## the reaction Ir(C2H4)* → Ir* + C2H4* on Si-terminated IrSi(011) (axes b < a < c)
rev-vdW-DF2 results
remark: this method puts whole depositions too far uphill
ΔE_rxn (species adsorbed separately): 0.64 eV

## a-Si₃N₄ with 4.3 NH₂/nm² and 4.3 NH/nm², bis(ethylcyclopentadienyl)ruthenium adsorbed on a full inhibitor layer of butyltrihydroxysilane (bound by Si(nBu)(OH)3 + NH2* → SiC4H11O3* + NH3; 3.4 per nm²), supercell area 1.16 nm², p_gas = 10 Pa
transition-state theory on HSE06-D3(BJ)//r²SCAN+rVV10 results
remark: not checked against measurements; one patch of a glass that a learned potential made; the slab has a lower form; with estimated vibrations
log10 of the equilibrium fractional coverage by the intact molecule at 250 °C, ignoring reactions: -6.3

## R3m phase of InGaZnO₄ with germanium impurities occupying 6.25% of the zinc lattice sites (7.7×10²⁰ per cm³), crystalline, separate Ga and Zn layers, periodic dopants (q = 0), undoped r2SCAN cell, w/o SOC
LAK on r²SCAN geometries results
remark: the same calculation in HSE06 missed its lab check
εF − εv: 3.344 eV
absorption-edge blueshift: 1.388 eV
optical (conductivity) effective mass of electrons: 0.495 m0
unscreened plasma frequency: 2.07 eV

## Ge(001) with an overlayer of GeO₂ (model 2), O atom (bonded to 2 Ge at 1.73 Å with an angle of 154°; 4.9 Å into the amorphous GeO2 from the interface) in a stack
HSE06 ΔSCF results
remark: atoms' shifts narrowly missed their lab check; one small model of the interface
O 1s CLS vs. mean BE inside a-GeO₂: 0.12 eV

## a free-standing (100) film of 8 cation layers cut from non-polar orthorhombic (Pbcn) Hf0.5Zr0.5O2, indexed on a 4.9 × 5.7 × 5.2 Å cell, Hf and Zr in alternate planes, bare
r²SCAN+rVV10 results
remark: not checked against measurements
average bond length in cation layer 1 from the surface (averaged over both surfaces): 2.018 Å
average bond length in cation layer 2 from the surface (averaged over both surfaces): 2.090 Å
average bond length in cation layer 3 from the surface (averaged over both surfaces): 2.089 Å
average bond length in cation layer 4 from the surface (averaged over both surfaces): 2.089 Å

## P21/c HfO₂ with 6.25% of the cations replaced by Si, Hf₃₀Si₂O₆₄ SQS supercell, one configuration, matched to the polar phase's (001) plane at -3% biaxial strain, own lowest-energy orientation
LDA results
remark: not checked against measurements
orientationally averaged static dielectric constant, clamped cell: 17.1
static permittivity normal to the film at fixed strain, with its long axis along the film's normal and its twofold axis in the film's plane: 14.6
mean high-frequency relative permittivity: 4.97
minimum principal static dielectric constant (clamped, constant strain): 14.4
intermediate principal value of the clamped static dielectric tensor: 17.9
largest principal static dielectric constant at fixed strain: 19.0

## the fourth transition state in the aqueous cleavage of the Si-O bond of Si(OH)3-OTi(OH)3 (a cluster model of a silicate of Ti) by HF with H3O⁺, 3 further explicit waters, etchant at 1 mol/L, its parts already together, associative path; at this point: Si-O breaks and H transfer
ωB97M-V/SMD//B3LYP-D4 results
Wiberg bond index (WBI) for the Si-O bond to the departing group: 0.40
intrinsic atomic orbital (IAO) charge on the Si center: 1.94 e
IAO charge q(O) of the leaving atom: -0.79 e

## LiRh2Si2 [P4/mbm], r2SCAN structure
PBEsol + Boltzmann transport with a constant relaxation time results
remark: the same calculation in r2SCAN missed its lab check on Hall coefficients for a constant mean free path; the mean Hall coefficient's sign depends on the scattering that is assumed
low-field Hall coefficient R0 for H ∥ a at T = 295 K: 0.757 ×10⁻¹⁰ m³/C
weak-field ordinary Hall constant at 295 K for a c-axis field (positive if hole-like): -5.84 ×10⁻¹⁰ m³/C
ordinary RH at 295 K (low-field limit, directional average, negative if electron-like): -1.44 ×10⁻¹⁰ m³/C